{"formula": "gaseous MnF", "xc": "ωB97M-V//PBE0-D3(BJ)", "energy of the broken-symmetry quintet relative to the septet [kJ/mol]": 22.9}